Computed values

AgPdF6 [P-1, triclinic] | r2SCAN | largest atomic moment 0.55 μB | magnetisation 0.11 T | lead of parallel spins over the best other order 2 meV per magnetic atom
Sr3RuO6 [P2_1/c, monoclinic] | r2SCAN (remark: the magnetic order is undecided) | largest atomic moment 1.09 μB | magnetisation 0.16 T | size of the spin polarisation at Fermi level 100 % | lead of parallel spins over the best other order 0.0 meV per magnetic atom
NiTe2O5 [Pbcn, orthorhombic] | r²SCAN+U | largest atomic moment 1.72 μB | magnetisation 0.00 T | lead of parallel spins over the best other order -5 meV per magnetic atom
La23RuO24(O2)12 [Pm] | PBE0 (remark: the magnetic order is undecided) | largest atomic moment 1.75 μB | magnetisation 0.03 T
Cu2PoO4 [I4_1/a, tetragonal] | r²SCAN+U | largest atomic moment 0.64 μB | magnetisation 0.00 T | lead of parallel spins over the best other order -9 meV per magnetic atom
Be2MnN2 [P-3m1, trigonal] | r2SCAN | largest atomic moment 4.05 μB | magnetisation 0.00 T | lead of parallel spins over the best other order -179 meV per magnetic atom
Ti12Rh8Au5 [I4/mmm, tetragonal] | r2SCAN (remark: the magnetic order is undecided) | largest atomic moment 0.73 μB | magnetisation 0.21 T | size of the spin polarisation at Fermi level 5 % | lead of parallel spins over the best other order 1 meV per magnetic atom
Ca2Fe9Al8 [R-3m, rhombohedral] | r2SCAN | largest atomic moment 2.51 μB | magnetisation 0.00 T | size of the spin polarisation at Fermi level 0.00 % | lead of parallel spins over the best other order -7 meV per magnetic atom
Ce4FeCo3Si4 [P-42m, tetragonal] | r2SCAN | largest atomic moment 1.13 μB | magnetisation 0.14 T | size of the spin polarisation at Fermi level 43 %
LaTa2W2O11Cl2 [I4/mmm, tetragonal] | r²SCAN+D4 (remark: the magnetic order is undecided) | largest atomic moment 0.13 μB | magnetisation 0.03 T | size of the spin polarisation at Fermi level 78 %
PbCo7F16 [C2, monoclinic] | r²SCAN+U | largest atomic moment 2.66 μB | magnetisation 0.12 T | lead of parallel spins over the best other order -13 meV per magnetic atom
NaMnSi2O6 clinopyroxene | r2SCAN | largest atomic moment 3.27 μB | magnetisation 0.44 T | lead of parallel spins over the best other order 1 meV per magnetic atom
Cr3PtN [P-1, triclinic] | r2SCAN | largest atomic moment 2.51 μB | magnetisation 0.00 T | size of the spin polarisation at Fermi level 0.00 %
TiV2CrTc2 [Cmmm] | r2SCAN (remark: the magnetic order is undecided) | largest atomic moment 1.93 μB | magnetisation 0.17 T | size of the spin polarisation at Fermi level 50 % | lead of parallel spins over the best other order 0.0 meV per magnetic atom
TiCoGe [F-43m, cubic] | r2SCAN (remark: the magnetic order is undecided) | largest atomic moment 0.45 μB | magnetisation 0.26 T | size of the spin polarisation at Fermi level 89 % | lead of parallel spins over the best other order 3 meV per magnetic atom
Cu4As7TeO24 [Pmm2, orthorhombic] | r2SCAN (remark: the magnetic order is undecided) | largest atomic moment 0.69 μB | magnetisation 0.11 T | size of the spin polarisation at Fermi level 84 % | lead of parallel spins over the best other order 2 meV per magnetic atom
LaCoGe [P4/nmm, tetragonal] | PBEsol (remark: the magnetic order is undecided) | largest atomic moment 0.46 μB | magnetisation 0.07 T | size of the spin polarisation at Fermi level 26 % | lead of parallel spins over the best other order 1 meV per magnetic atom
AlVO3 [R-3, rhombohedral] | HSE06 | largest atomic moment 1.50 μB | magnetisation 0.00 T | lead of parallel spins over the best other order -33.9 meV per magnetic atom
Fe3Co4Ni16B6 [F-43m, cubic] | r2SCAN | largest atomic moment 3.37 μB | magnetisation 0.81 T | size of the spin polarisation at Fermi level 22 % | lead of parallel spins over the best other order 47 meV per magnetic atom
Co8(HPO2Cl)(H2PO2)7Cl8·8H2O [P1] | r²SCAN+U+rVV10 | largest atomic moment 2.62 μB | magnetisation 0.00 T | lead of parallel spins over the best other order -3 meV per magnetic atom
Gd3AlO6 [Cmc2_1, orthorhombic] | r2SCAN (remark: the magnetic order is undecided) | largest atomic moment 6.86 μB | magnetisation 0.60 T | lead of parallel spins over the best other order -3 meV per magnetic atom
SrN2 [I4/mmm, tetragonal] | r²SCAN+rVV10 | largest atomic moment 0.26 μB | magnetisation 0.00 T | size of the spin polarisation at Fermi level 0.00 % | lead of parallel spins over the best other order -60 meV per magnetic atom
GdWO4Cl [C2/m, monoclinic] | r2SCAN (remark: the magnetic order is undecided) | largest atomic moment 6.88 μB | magnetisation 0.00 T | lead of parallel spins over the best other order 0.0 meV per magnetic atom
FeCo2Pt6 [P-31m, trigonal] | r2SCAN | largest atomic moment 3.41 μB | magnetisation 0.00 T | size of the spin polarisation at Fermi level 0.00 % | lead of parallel spins over the best other order -20 meV per magnetic atom